1. BaMnFeF7 [P21/c]: r2SCAN+U elastic stiffness C44 28.3 GPa, elastic stiffness C55 28.2 GPa, elastic stiffness C66 12.3 GPa, elastic stiffness C15 9.9 GPa, elastic stiffness C25 5.6 GPa, elastic stiffness C35 1.9 GPa
2. AsOBr [C2]: r2SCAN+rVV10 elastic stiffness C46 -2.7 GPa
3. HfTi$_{4}$Al [Cmmm, #65]: r2SCAN elastic stiffness C11 121 GPa, elastic stiffness C12 86.4 GPa, elastic stiffness C13 77.8 GPa, elastic stiffness C22 143 GPa, elastic stiffness C23 91.8 GPa, elastic stiffness C33 137 GPa
4. La3Ag2Sn4 [C2/m]: r2SCAN elastic stiffness C11 94.9 GPa, elastic stiffness C12 59.0 GPa, elastic stiffness C13 33.3 GPa, elastic stiffness C22 121 GPa, elastic stiffness C23 33.0 GPa, elastic stiffness C33 129 GPa
5. Sc3GaAl [Cmcm]: r2SCAN elastic stiffness C44 83.8 GPa, elastic stiffness C55 22.5 GPa, elastic stiffness C66 83.2 GPa
6. Heusler Ir$_{2}$MnGa: r2SCAN elastic stiffness C11 307 GPa, elastic stiffness C12 203 GPa, elastic stiffness C44 137 GPa
7. Cu$_{2}$ZnAlSe$_{4}$ [I-42m, #121]: r2SCAN elastic stiffness C11 87.9 GPa, elastic stiffness C12 61.5 GPa, elastic stiffness C13 59.9 GPa, elastic stiffness C33 94.1 GPa, elastic stiffness C44 35.3 GPa, elastic stiffness C66 26.9 GPa
8. PtGeO4 [C2/m]: r2SCAN+rVV10 elastic stiffness C44 115 GPa, elastic stiffness C55 88.7 GPa, elastic stiffness C66 62.6 GPa, elastic stiffness C15 -45.8 GPa, elastic stiffness C25 -37.7 GPa, elastic stiffness C35 -130 GPa
9. MgCr$_{2}$F$_{12}$ [P-1, #2]: r2SCAN+U+rVV10 elastic stiffness C45 3.4 GPa, elastic stiffness C46 -1.3 GPa, elastic stiffness C56 -5.4 GPa
10. CaMg$_{14}$MnO$_{16}$ [P4/mmm, #123]: r2SCAN+U elastic stiffness C11 296 GPa, elastic stiffness C12 95.5 GPa, elastic stiffness C13 93.4 GPa, elastic stiffness C33 290 GPa, elastic stiffness C44 138 GPa, elastic stiffness C66 140 GPa
11. LiMg$_{3}$(PO$_{4}$)(P$_{2}$O$_{7}$) [Pnma, #62]: r2SCAN elastic stiffness C11 152 GPa, elastic stiffness C12 66.8 GPa, elastic stiffness C13 55.0 GPa, elastic stiffness C22 224 GPa, elastic stiffness C23 51.5 GPa, elastic stiffness C33 133 GPa
12. La$_{2}$Ir$_{2}$Ge$_{2}$C [C2/m, #12]: r2SCAN elastic stiffness C44 83.9 GPa, elastic stiffness C55 37.0 GPa, elastic stiffness C66 46.9 GPa, elastic stiffness C15 -4.9 GPa, elastic stiffness C25 4.0 GPa, elastic stiffness C35 -24.8 GPa